First-principles data

| Formula | System | Functional | Remark | Result |
|---|---|---|---|---|
| substrate-free 1L h-BN with one adsorbed Br atom | - | r2SCAN+rVV10 + SOC | the conduction band edge is a weakly bound state; such values missed their lab check | donor ionization energy (+1/0) 6.14 eV; (0/-1) thermodynamic transition level below the conduction band edge 3.14 eV |
| an O vacancy in amorphous In-Ga-Zn oxide (In:Ga:Zn = 1:3:2) | mean over sites | HISS | a learned potential made the glass; not checked against measurements | (+2/0) thermodynamic transition level below the conduction band edge 0.64 eV; +2/0 defect level depth below the conduction band edge (positive = below E$_{C}$), after any hop to a lower-energy site in each charge state 0.47 eV; thermodynamic +2/0 transition level measured down from the CBM, both charges on a single site 0.74 eV |
| N_O defect in a-In-Ga-O (In/Ga = 1/1) | O site with Ga–O = 1.83 Å and In–O = 2.11, 2.16 Å before defect formation | HSE06 hybrid DFT | a learned potential made the glass; not checked against measurements, and a related check on crystals missed; a single hole may be bound too weakly; one site in one model | donor ionization energy (+1/0) 0.84 eV; (0/-1) thermodynamic transition level below the conduction band edge 0.73 eV; (+1/0) thermodynamic transition level above the valence band edge 1.71 eV; acceptor ionization energy (0/-1) 1.82 eV |
| an O vacancy in amorphous Ga-Zn oxide (Ga:Zn = 2:1) | 168-atom sample no. 6 | HSE06 hybrid DFT | a learned potential made the glass; not checked against measurements; the RPA puts such levels lower in energy; corrected for the glass's own relaxation | +2/0 transition level depth below the conduction band edge, from the global-minimum site of each charge state 0.67 eV |
| nitrogen substituting for oxygen in amorphous InGaZnO$_{4}$ with a low density of 5.53 g/cm³ | at the oxygen site bound to zinc at 1.84 and 1.87 Å and to indium at 2.11 Å before defect formation | HSE06 (relaxed in HSE06) | a learned potential made the glass; not checked against measurements, and a related check on crystals missed; the RPA puts such levels lower in energy; one site in one model; may include the glass's own relaxation; the glass itself moved as HSE06 relaxed it | (+1/-1) thermodynamic transition level below the conduction band edge 0.74 eV |
| O interstitial in amorphous In-Ga-O (In:Ga = 1:2) | peroxide-type site, coordination in charge state 0: O_a (Ga 1.95 Å, In 2.25 Å), O_b (Ga 1.97 Å, In 2.30 Å) | r2SCAN meta-GGA | a learned potential made the glass; not checked against measurements, and a related check on crystals missed; the RPA puts such levels lower in energy; one site in one model; includes a lasting rearrangement of the glass | (0/-2) thermodynamic transition level below the conduction band edge 1.09 eV |
| self-trapped holes (peroxide, charge state +2) in amorphous Ga-Zn-O (Ga:Zn = 5:1) | on atoms within a few Å of an O site at the top of the valence band, originally bonded to Zn at 1.89 Å, Ga at 1.90 Å, Zn at 1.95 Å | r2SCAN meta-GGA | a learned potential made the glass; not checked against measurements, and a related check on crystals missed; one site in one model; the holes would rather be in the valence band | (+2/0) thermodynamic transition level below the conduction band edge 2.26 eV; (+2/0) thermodynamic transition level above the valence band edge -0.14 eV |
| N_O defect in a-In-Ga-O (In/Ga = 1/5) | site: O, original bonds: O–Ga 1.83 Å, O–Ga 1.95 Å, O–Ga 1.95 Å | DD-PBE0 | a learned potential made the glass; not checked against measurements, and a related check on crystals missed; a single hole may be bound too weakly; one site in one model | donor ionization energy (+1/0) 1.63 eV; (0/-1) thermodynamic transition level below the conduction band edge 0.95 eV; (+1/0) thermodynamic transition level above the valence band edge 2.69 eV; acceptor ionization energy (0/-1) 3.37 eV |
| O_i in a-In-Ga-Zn-O (In:Ga:Zn = 1:1:2) | at a site where it rests at charge 0 as a peroxide ion, with O bonded to Zn at 1.98 Å, In at 2.30 Å, In at 2.33 Å, and O bonded to Zn at 2.05 Å, Zn at 2.30 Å | HSE06 (relaxed in HSE06) | a learned potential made the glass; not checked against measurements, and a related check on crystals missed; the RPA puts such levels lower in energy; one site in one model | (0/-2) thermodynamic transition level below the conduction band edge 1.36 eV |
| interstitial H in amorphous In-Ga-Zn oxide (In:Ga:Zn = 2:1:3) | mean over sites | HSE06 (relaxed in HSE06) | a learned potential made the glass; not checked against measurements; the RPA puts such levels lower in energy; some of its traps are shallow in r2SCAN, and may ionise in a larger cell | (+1/-1) thermodynamic transition level below the conduction band edge -0.71 eV; +1/-1 defect level depth below the conduction band edge (positive = below E$_{C}$), after any hop to a lower-energy site in each charge state -0.72 eV |
| interstitial H in amorphous In-Zn oxide (In:Zn = 1:1) | mean over samples | HSE06 hybrid DFT | a learned potential made the glass; not checked against measurements; the RPA puts such levels lower in energy; some of its traps are shallow in r2SCAN, and may ionise in a larger cell | +1/-1 transition level depth below the conduction band edge, from the global-minimum site of each charge state -0.77 eV |
| H_i in a-In-Ga-Zn-O (In:Ga:Zn = 2:1:1) | structure 4, 171 atoms per cell | r2SCAN meta-GGA | a learned potential made the glass; not checked against measurements; the RPA puts such levels lower in energy | E$_{CBM}$ − ε(+1/-1) for the lowest-energy site at each q (hydride only at q = -1) -1.06 eV; +1/-1 transition level depth below the conduction band edge, from the global-minimum site of each charge state -0.87 eV |
| chlorine incorporated in place of oxygen in an amorphous oxide of In, Ga and Zn in the atomic ratio 5:1:6 | O site with Ga–O = 1.82 Å and In–O = 2.13, 2.19 Å before defect formation | DD-PBE0 | a learned potential made the glass; not checked against measurements; one site in one model | (+1/-1) thermodynamic transition level below the conduction band edge -1.20 eV |
| O-O dimer formed by self-trapped holes (peroxide, defect charge +2) in an amorphous oxide with cation ratio In:Ga:Zn = 3:1:1 | on atoms within a few Å of an O site at the top of the valence band, originally bonded to Zn at 1.98 Å, Ga at 2.01 Å, In at 2.14 Å, In at 2.27 Å | HSE06 hybrid DFT | a learned potential made the glass; not checked against measurements, and a related check on crystals missed; one site in one model | (+2/0) thermodynamic transition level below the conduction band edge 1.27 eV; (+2/0) thermodynamic transition level above the valence band edge 0.85 eV |
| F on O's site in amorphous In-Ga-Zn oxide (In:Ga:Zn = 1:4:1) | at an O site originally bonded to Ga at 1.90 Å, Ga at 1.90 Å, Ga at 1.92 Å | HISS | a learned potential made the glass; not checked against measurements; one site in one model; may include the glass's own relaxation; includes a lasting rearrangement of the glass | (+1/-1) thermodynamic transition level below the conduction band edge 0.10 eV |
| O interstitial in amorphous In-Zn-O (In:Zn = 5:1) | site that forms a peroxide in charge state 0, with O–In bond lengths of 2.13 and 2.21 Å for one O and 2.14, 2.33 and 2.63 Å for the other | DD-PBE0 | a learned potential made the glass; not checked against measurements, and a related check on crystals missed; one site in one model | (0/-2) thermodynamic transition level below the conduction band edge 0.65 eV; (0/-2) thermodynamic transition level above the valence band edge 1.74 eV |
| O_i in a-In-Ga-Zn-O (In:Ga:Zn = 4:1:1) | at a site where it rests at charge 0 as a peroxide ion, with O bonded to Zn at 2.08 Å, In at 2.16 Å, and O bonded to In at 2.18 Å, In at 2.31 Å, Zn at 2.36 Å | HISS | a learned potential made the glass; not checked against measurements, and a related check on crystals missed; a single hole may be bound too weakly; one site in one model | (0/-1) thermodynamic transition level below the conduction band edge 0.39 eV; (-1/-2) thermodynamic transition level below the conduction band edge 1.36 eV; acceptor ionization energy (0/-1) 2.71 eV; (-1/-2) thermodynamic transition level above the valence band edge 1.74 eV |
| N_O defect in a-In-Zn-O (In/Zn = 1/2) | 4-fold O site, pre-defect In–O distances 2.11/2.13/2.26/2.32 Å | r2SCAN meta-GGA | a learned potential made the glass; not checked against measurements, and a related check on crystals missed; a single hole may be bound too weakly; one site in one model; includes a lasting rearrangement of the glass | donor ionization energy (+1/0) 0.13 eV; (+1/0) thermodynamic transition level above the valence band edge 0.83 eV |
| O interstitial in amorphous In-Zn-O (In:Zn = 1:5) | site relaxing to a peroxide at q = 0, d(O–Zn) = 2.05 Å and d(O–In) = 2.39 Å on the first O, d(O–Zn) = 2.03, 2.22 Å on the second | HSE06 (relaxed in HSE06) | a learned potential made the glass; not checked against measurements, and a related check on crystals missed; one site in one model | (0/-1) thermodynamic transition level below the conduction band edge -0.11 eV; (-1/-2) thermodynamic transition level below the conduction band edge 0.95 eV; (0/-2) thermodynamic transition level above the valence band edge 1.53 eV; acceptor ionization energy (0/-1) 2.07 eV; (-1/-2) thermodynamic transition level above the valence band edge 1.00 eV |
| F_O defect in a-In-Zn-O (In/Zn = 2/1) | 4-fold O site, pre-defect In–O distances 2.13/2.17/2.18/2.24 Å | HSE06 hybrid DFT | a learned potential made the glass; not checked against measurements; one site in one model; in a larger cell the conduction band may take its electrons; includes a lasting rearrangement of the glass | (+1/-1) thermodynamic transition level below the conduction band edge -1.52 eV |
| nitrogen incorporated in place of oxygen in an amorphous oxide of In, Ga and Zn in the atomic ratio 1:1:4 | O site, first shell in the undefected cell: 2 Zn at 1.97, 1.97 Å + 2 In at 2.08, 2.48 Å | HISS | a learned potential made the glass; not checked against measurements, and a related check on crystals missed; one site in one model | (+1/-1) thermodynamic transition level below the conduction band edge 1.04 eV; (+1/-1) thermodynamic transition level above the valence band edge 2.20 eV |
| F on O's site in amorphous In-Ga-Zn oxide (In:Ga:Zn = 2:3:1) | at an O site originally bonded to Ga at 1.85 Å, Ga at 2.02 Å, In at 2.09 Å | DD-PBE0 | a learned potential made the glass; not checked against measurements; one site in one model | (+1/-1) thermodynamic transition level below the conduction band edge -0.87 eV |
| O-site vacancy in amorphous quaternary In–Ga–Zn–O, In:Ga:Zn = 3:1:2 | site-averaged | HISS | a learned potential made the glass; not checked against measurements; leaves out sites that trap nothing, so probably too deep for the whole film; some of its traps are shallow in r2SCAN, and may ionise in a larger cell | (+2/0) thermodynamic transition level below the conduction band edge -0.05 eV; +2/0 defect level depth below the conduction band edge (positive = below E$_{C}$), after any hop to a lower-energy site in each charge state -0.21 eV; thermodynamic +2/0 transition level measured down from the CBM, both charges on a single site 0.13 eV |
| O-site vacancy in amorphous quaternary In–Ga–Zn–O, In:Ga:Zn = 4:2:3 | site-averaged | HSE06 hybrid DFT | a learned potential made the glass; not checked against measurements; the RPA puts such levels lower in energy; leaves out sites that trap nothing, so probably too deep for the whole film; some of its traps are shallow in r2SCAN, and may ionise in a larger cell | (+2/0) thermodynamic transition level below the conduction band edge -0.21 eV; +2/0 defect level depth below the conduction band edge (positive = below E$_{C}$), after any hop to a lower-energy site in each charge state -0.39 eV; thermodynamic +2/0 transition level measured down from the CBM, both charges on a single site 0.02 eV |